DFT results

According to r2SCAN meta-GGA, orthorhombic C2 Ca6 Co1 N7 (space group P2<sub>1</sub>2<sub>1</sub>2, No. 18) has a principal component of the electric field gradient at the cobalt site of -1.60 ×10²¹ V/m², an asymmetry parameter η of the Co EFG tensor of 0.79, an abs(C<sub>Q</sub>) for Co of 16.2 MHz, a highest-frequency Co NQR line of 3.24 MHz, a principal component of the electric field gradient at the carbon site of -3.87 ×10²¹ V/m² and an asymmetry parameter η of the C EFG tensor of 0.07.
At the r2SCAN meta-GGA level, tetragonal Ba4 Cu1 Ga4 (space group P4<sub>2</sub>/nmc, No. 137) shows a principal component of the electric field gradient at the barium site of 3.61 ×10²¹ V/m², an asymmetry parameter η of the Ba EFG tensor of 0.89, an abs(C<sub>Q</sub>) for Ba of 20.6 MHz, a highest-frequency Ba NQR line of 11.6 MHz, a principal component of the electric field gradient at the copper site of -7.56 ×10²¹ V/m² and an asymmetry parameter η of the Cu EFG tensor of 0.00.
According to r2SCAN meta-GGA, rhombohedral Ga3 Ru1 Y2 (space group R-3m, No. 166) has a principal component of the electric field gradient at the gallium site of -7.71 ×10²¹ V/m², an asymmetry parameter η of the Ga EFG tensor of 0.51, an abs(C<sub>Q</sub>) for Ga of 31.9 MHz and a highest-frequency Ga NQR line of 16.6 MHz.
According to r2SCAN meta-GGA, Rb8Au5Cl (space group I-4) has a principal component of the electric field gradient at the chlorine site of 0.58 ×10²¹ V/m², an asymmetry parameter η of the Cl EFG tensor of 0.00, an abs(C<sub>Q</sub>) for Cl of 1.14 MHz and a highest-frequency Cl NQR line of 0.570 MHz.
According to r2SCAN+rVV10, monoclinic Cl1 O2 S1 Tl1 (space group P2<sub>1</sub>, No. 4) has a principal component of the electric field gradient at the chlorine site of 8.51 ×10²¹ V/m², an asymmetry parameter η of the Cl EFG tensor of 0.32, an abs(C<sub>Q</sub>) for Cl of 16.8 MHz and a highest-frequency Cl NQR line of 8.55 MHz.
At the r2SCAN meta-GGA level, hexagonal B1 Ho5 Si3 (space group P6<sub>3</sub>/mcm, No. 193) shows a principal component of the electric field gradient at the silicon site of 3.34 ×10²¹ V/m², an asymmetry parameter η of the Si EFG tensor of 0.32, a principal component of the electric field gradient at the boron site of 0.59 ×10²¹ V/m², an asymmetry parameter η of the B EFG tensor of 0.00, an abs(C<sub>Q</sub>) for B of 0.582 MHz and a highest-frequency B NQR line of 0.291 MHz.
According to r2SCAN meta-GGA, ScMgInGa (space group Pmmm) has a principal component of the electric field gradient at the gallium site of 6.69 ×10²¹ V/m², an asymmetry parameter η of the Ga EFG tensor of 0.90, an abs(C<sub>Q</sub>) for Ga of 27.7 MHz and a highest-frequency Ga NQR line of 15.6 MHz.
At the r2SCAN+U level, Na2BaCuV2O8 (space group C2/c) shows a principal component of the electric field gradient at the vanadium site of 1.28 ×10²¹ V/m², an asymmetry parameter η of the V EFG tensor of 0.93, an abs(C<sub>Q</sub>) for V of 1.61 MHz and a highest-frequency V NQR line of 0.313 MHz.
According to r2SCAN meta-GGA, tetragonal As1 Au4 Ge3 Sr2 (space group P-4m2, No. 115) has a principal component of the electric field gradient at the strontium site of 1.23 ×10²¹ V/m², an asymmetry parameter η of the Sr EFG tensor of 0.59, an abs(C<sub>Q</sub>) for Sr of 9.05 MHz, a highest-frequency Sr NQR line of 1.46 MHz, a principal component of the electric field gradient at the arsenic site of -7.88 ×10²¹ V/m² and an asymmetry parameter η of the As EFG tensor of 0.00.
According to r2SCAN meta-GGA, Co2CrGe (space group P4/mmm) has a principal component of the electric field gradient at the cobalt site of 3.81 ×10²¹ V/m², an asymmetry parameter η of the Co EFG tensor of 0.39, an abs(C<sub>Q</sub>) for Co of 38.7 MHz, a highest-frequency Co NQR line of 8.16 MHz, a principal component of the electric field gradient at the chromium site of -1.43 ×10²¹ V/m² and an asymmetry parameter η of the Cr EFG tensor of 0.00.
According to r2SCAN meta-GGA, chalcopyrite cadmium silicon diarsenide has a principal component of the electric field gradient at the cadmium site of 5.90 ×10²¹ V/m², an asymmetry parameter η of the Cd EFG tensor of 0.00, a principal component of the electric field gradient at the silicon site of 0.069 ×10²¹ V/m², an asymmetry parameter η of the Si EFG tensor of 0.00, a principal component of the electric field gradient at the arsenic site of -13.3 ×10²¹ V/m² and an asymmetry parameter η of the As EFG tensor of 0.80.
According to r2SCAN+rVV10, NaAc2US6 (space group R3) has a principal component of the electric field gradient at the sodium site of 0.33 ×10²¹ V/m², an asymmetry parameter η of the Na EFG tensor of 0.00, an abs(C<sub>Q</sub>) for Na of 0.824 MHz and a highest-frequency Na NQR line of 0.412 MHz.